DFT (PBEsol) run on a-SiO2 terminated by OH at an areal density of 4.1 nm⁻², band of the O-C stretch of CH3 bonded to O (mixed with the Si-O stretch of O bonded to Hf and Si; 2 modes per cell) at the reacting site after the step O-H* + O-Hf(OMe)3* → (O)2Hf(OMe)2* + MeOH (earlier: Hf(OMe)4 monomer binds at O-H and loses OMe as MeOH), cell covering 1.5 square nanometres (remark: such values missed their lab check in r2SCAN+rVV10; one small patch, and a learned potential made the glass; the product may have lower forms) finished: mean harmonic wavenumber weighted by IR intensity = 1088 cm^-1